{"formula": "Y3C4", "sg": "P4/mnc", "xc": "r2SCAN", "cell volume per atom [Å3/atom]": 15.1}
{"formula": "Br₂Na₄O", "sg": "I4/mmm", "case": "gap: G0W0", "xc": "the Bethe-Salpeter equation (on r2SCAN's bands)", "Bethe-Salpeter binding energy Eb of the first singlet exciton [eV]": 0.614, "energy separation from S1 to the first bright excitonic state [meV]": 0.000, "energy of the first non-dark singlet exciton relative to the lowest singlet [meV]": 0.000}